DFT results

BiGeTe3 (P-31m), (10-12) surface plane, top layer Te, then BiGe, Te, Te and Te
functional: r2SCAN+rVV10
mean in-plane tensile surface stress: 0.3 N/m

A15 Mo3Al (Pm-3n), dilute Cu solute
functional: r2SCAN
remark: it replaces Al
enthalpy of solution at saturation: 0.51 eV
solute-induced volume change: -2.1 Å³ per solute atom

Ba2N8Si5 (Pmn21), (010) surface plane, top layer Si, then 2 N, from the bulk band edges
functional: r2SCAN
conduction band minimum below the vacuum level: 0.60 eV

Al5Co6Mn (Cmmm), (001) surface plane, top layer a half layer of Al, then 3 Co
functional: r2SCAN
magnetic moment within the atomic spheres of the uppermost Mn atoms: 3.26 Bohr magnetons